First-principles data

According to HSE06, as a correction to r2SCAN+rVV10, the (110) surface of Cr2TeO6 (P42/mnm) has an ionisation energy by HSE06 of 7.75 eV and an electron affinity by HSE06 at the most stable face of 4.28 eV.

At the HSE06, as a correction to r2SCAN+rVV10 level, the (1 1 0) surface plane of chalcopyrite BeSiAs2 shows an ionisation energy by HSE06 of 5.50 eV and an electron affinity by HSE06 at the most stable face of 3.95 eV.

At the HSE06, as a correction to r2SCAN+rVV10 level, the (1 0 0) surface plane of triclinic LiBeBO3 (No. 2) shows an ionisation energy by HSE06 of 8.04 eV and an electron affinity by HSE06 of -0.18 eV.

At the HSE06, as a correction to r2SCAN level, the (0 1 0) surface plane of orthorhombic CaY2O4 (No. 62) (against: GaN) shows an ionisation energy by HSE06 of 5.19 eV and an electron affinity by HSE06 of -0.12 eV.

According to HSE06, as a correction to r2SCAN+rVV10, the (1 0 0) surface plane of foordite (SnNb2O6) has an ionisation energy by HSE06 of 5.47 eV and an electron affinity by HSE06 at the most stable face of 3.02 eV.

According to HSE06, as a correction to r2SCAN+rVV10, the (1 1 0) surface plane of tetragonal CuInGeS4 (No. 82) (remark: about 0.5 eV more on a face of like energy; a learned potential puts a cut that couldn't be used 0.10 J/m² lower) has an ionisation energy by HSE06 of 6.20 eV and an electron affinity by HSE06 at the most stable face of 3.70 eV.

At the HSE06, as a correction to r2SCAN+rVV10 level, the (0 0 1) surface plane of tetragonal Y2Ti2O5S2 (No. 139) shows an ionisation energy by HSE06 of 6.89 eV and an electron affinity by HSE06 at the most stable face of 4.92 eV.

At the HSE06, as a correction to r2SCAN+rVV10 level, the (1 3 2) surface plane of tetragonal Cd4BeTe5 (No. 82) shows an ionisation energy by HSE06 of 5.74 eV and an electron affinity by HSE06 of 3.76 eV.

At the HSE06, as a correction to r2SCAN+rVV10 level, the (001) surface of RbNdTe4 (P4/nbm) (remark: 4f levels left out) shows an ionisation energy by HSE06 of 1.66 eV and an electron affinity by HSE06 at the most stable face of 0.91 eV.

At the HSE06, as a correction to r2SCAN+rVV10 level, the (0 1 0) surface plane of orthorhombic CaPrCrO4 (No. 36) (remark: 4f levels left out) shows an ionisation energy by HSE06 of 4.11 eV and an electron affinity by HSE06 of -0.02 eV.

At the HSE06, as a correction to r2SCAN+rVV10 level, the (001) surface of Sn4(CO3)Cl6·H2O (P21/m) shows an ionisation energy by HSE06 of 6.82 eV and an electron affinity by HSE06 of 2.99 eV.

According to HSE06, as a correction to r2SCAN+rVV10, the (100) surface of SbO(PO4) (C2/c) has an ionisation energy by HSE06 of 10.44 eV and an electron affinity by HSE06 of 5.54 eV.

According to HSE06, as a correction to r2SCAN+rVV10, the (0 0 1) surface plane of tetragonal HfGeO4 (No. 88) has an ionisation energy by HSE06 of 8.85 eV and an electron affinity by HSE06 at the most stable face of 2.60 eV.

At the HSE06, as a correction to r2SCAN+rVV10 level, the (0001) surface plane of rhombohedral MgHfO3 (No. 148) (remark: about 1.4 eV more on a face of like energy) shows an ionisation energy by HSE06 of 6.74 eV and an electron affinity by HSE06 at the most stable face of -0.02 eV.

At the HSE06, as a correction to r2SCAN+rVV10 level, the (1 0 1) surface plane of tetragonal Tl2SnCl4F2 (No. 139) shows an ionisation energy by HSE06 of 8.21 eV and an electron affinity by HSE06 at the most stable face of 3.55 eV.

At the HSE06, as a correction to r2SCAN+rVV10 level, the (010) surface of Cd4OS3 (Pmn21) shows an ionisation energy by HSE06 of 6.86 eV and an electron affinity by HSE06 of 5.06 eV.

According to HSE06, as a correction to r2SCAN+rVV10, the (1 1 0) surface plane of orthorhombic BaZn2Si2O7 (No. 63) (remark: about 1.4 eV less on a face of like energy) has an ionisation energy by HSE06 of 7.97 eV and an electron affinity by HSE06 at the most stable face of 2.67 eV.

At the HSE06, as a correction to r2SCAN level, the (001) surface of monoclinic InVO4 (C2/m) (against: SiC) (remark: from the mean of two faces 0.8 eV apart) shows an ionisation energy by HSE06 of 8.88 eV and an electron affinity by HSE06 of 4.20 eV.

According to HSE06, as a correction to r2SCAN+rVV10, the (1 0 0) surface plane of monoclinic Cu2ZnGeTe2S2 (No. 5) (remark: about 0.5 eV more on a face of like energy) has an ionisation energy by HSE06 of 5.01 eV and an electron affinity by HSE06 at the most stable face of 3.95 eV.

According to HSE06, as a correction to r2SCAN+rVV10, the (100) surface of sulvanite Cu3NbS4 (P-43m) has an ionisation energy by HSE06 of 5.29 eV and an electron affinity by HSE06 at the most stable face of 2.65 eV.

According to HSE06, as a correction to r2SCAN+rVV10, the (01-12) surface of CdSnF6 (R-3) has an ionisation energy by HSE06 of 11.63 eV and an electron affinity by HSE06 at the most stable face of 5.36 eV.

At the HSE06, as a correction to r2SCAN+rVV10 level, the (1 0 0) surface plane of tetragonal Ho2O2Te (No. 139) (remark: 4f levels left out) shows an ionisation energy by HSE06 of 4.29 eV and an electron affinity by HSE06 of 2.66 eV.

At the HSE06, as a correction to r2SCAN+rVV10 level, the (1 0 0) surface plane of pyrite-type MgTe2 shows an ionisation energy by HSE06 of 5.51 eV and an electron affinity by HSE06 of 3.71 eV.

At the HSE06, as a correction to r2SCAN level, the (001) surface of SrGeO3 (P212121) shows an ionisation energy by HSE06 of 7.09 eV and an electron affinity by HSE06 of 1.67 eV.

According to HSE06, as a correction to r2SCAN, the (1 0 0) surface plane of monoclinic InGa2AlO6 (No. 11) (against: SiC) has an ionisation energy by HSE06 of 7.62 eV and an electron affinity by HSE06 of 3.63 eV.

At the HSE06, as a correction to r2SCAN+rVV10 level, the (1 1 -1) surface plane of monoclinic ordered Hg0.5Cd0.5O (No. 12) shows an ionisation energy by HSE06 of 5.97 eV and an electron affinity by HSE06 at the most stable face of 3.91 eV.

At the HSE06, as a correction to r2SCAN+rVV10 level, the (0 0 1) surface plane of monoclinic KNd2NbO6 (No. 12) (remark: 4f levels left out) shows an ionisation energy by HSE06 of 5.14 eV and an electron affinity by HSE06 of -0.01 eV.

According to HSE06, as a correction to r2SCAN+rVV10, the (1 0 2) surface plane of tetragonal AgCuCdSiTe4 (No. 82) has an ionisation energy by HSE06 of 5.40 eV and an electron affinity by HSE06 at the most stable face of 4.23 eV.

According to HSE06, as a correction to r2SCAN+rVV10, the (0 1 0) surface plane of monoclinic Cs4IrO4 (No. 12) has an ionisation energy by HSE06 of 4.22 eV and an electron affinity by HSE06 of 1.93 eV.

At the HSE06, as a correction to r2SCAN+rVV10 level, the (01-12) surface of MgSnF6 (R-3) shows an ionisation energy by HSE06 of 12.56 eV and an electron affinity by HSE06 at the most stable face of 4.74 eV.

At the HSE06, as a correction to r2SCAN+rVV10 level, the (1 0 0) surface plane of orthorhombic PdAsS (No. 60) shows an ionisation energy by HSE06 of 6.12 eV and an electron affinity by HSE06 of 4.63 eV.

At the HSE06, as a correction to r2SCAN+rVV10 level, the (001) surface of Rb2HgCl2F2 (I4/mmm) shows an ionisation energy by HSE06 of 7.03 eV and an electron affinity by HSE06 of 3.43 eV.